Compound, Space group, Method, Absorptive part of the interband relative permittivity at 3 eV, Absorptive part of the interband relative permittivity at 5 eV
YSc2Pt3, P4/mmm, r2SCAN, 3.9, 17
ZrOsP, "Pnma, #62", r2SCAN, 18, 13